Task: estimate the GGA-PBE result for Cu2O (copper oxide) (space group Pn-3m) (+4.5% biaxial strain in the (001) plane).
Answer: mass density 5.895 g/cc, average nearest-neighbor distance ⟨d_NN⟩ 1.877 Å, shortest Cu–X distance (X in the first shell) 1.877 Å, longest Cu bond length in the first coordination shell 1.877 Å and out-of-plane strain normal to (001) -7.701 %
As measured, unstrained Cu2O (cubic, Pn-3m) has a density of 6 g/cm³.

Q: What does GGA-PBEsol give for NiRuAl5 (space group R3m)?
A: The mass density is 4.847 g/cc, the average nearest-neighbor distance ⟨d_NN⟩ is 2.584 Å, the cell parameter a is 2.809 Å, the unit-cell edge length c is 44.33 Å and the average Ru-site bond length (12 nearest neighbors) is 2.680 Å.

Task: estimate the r²SCAN result for Hf3GeO8 (space group Cmmm).
Answer: mass density 9.927 g/cc, average nearest-neighbor distance ⟨d_NN⟩ 2.122 Å, cell parameter a 7.054 Å, lattice constant b 9.955 Å, unit-cell edge length c 3.507 Å and average Ge-site bond length (8 nearest neighbors) 2.106 Å

Task: estimate the GGA-PBE result for CsCl-type LaAg (space group Pm-3m).
Answer: mass density 7.294 g/cc, average nearest-neighbor distance ⟨d_NN⟩ 3.317 Å, cell parameter a 3.830 Å and average Ag-site bond length (8 nearest neighbors) 3.317 Å
When it is measured, a = 3.79 Å (CsCl type).